DFT results

- Zn6SSe5 (Pmm2, No. 25), neutral Se monovacancy (V(Se)) (site 3 of 3), 24 atoms per supercell, pure elements as reference: DFT (LDA) (remark: doubtful: it includes the strain energy of another functional's geometry) E_form 4.2 eV
- RhPd2Cu5 (Fmmm): DFT (LDA) mean density of states in a window of roughly ±0.4 eV centred on EF 0.903 states/eV per atom
- dirhodium trioxide (Pbcn, No. 60), (100)-oriented surface, 14.5 Å slab: r²SCAN+SOC (remark: doubtful: it includes the strain energy of another functional's geometry) surface formation energy 1.6 J m-2
- Y2ScGe2 (P4/mbm, No. 127), (100)-oriented surface, 14.5 Å slab: DFT (LDA) (remark: doubtful: it includes the strain energy of another functional's geometry) surface formation energy 1.7 J m-2
- Ti10NiSnSb4 (C2, No. 5), neutral Ti-on-Sb antisite defect (Ti(Sb)), 32 atoms/cell: DFT-r2SCAN mean density of states in a window of roughly ±0.4 eV centred on EF 0.983 states/eV per atom
- TaRh6Pt5 (Cmmm, No. 65): DFT-PBEsol wavenumber of the lowest-lying optical phonon at the Brillouin zone centre (negative if imaginary) 95.95 1/cm
- Sc2MnFeCGe2 (Cm, No. 8), (010)-oriented surface, 5.5 Å slab: DFT-PBEsol mean density of states in a window of roughly ±0.2 eV centred on EF 0.779 states/eV per atom, spin polarization near EF 1.90 %, max. atomic spin moment ms 1.793 Bohr magnetons
- InSbSe3, Pb at the In position (Pb(In)) in a sheet, with 25% lead: r²SCAN+rVV10 (remark: doubtful: the moment doesn't fit the electron count, so bands are partly filled on this k-mesh) cell spin magnetic moment 0.778 Bohr magnetons, max. atomic spin moment ms 0.094 Bohr magnetons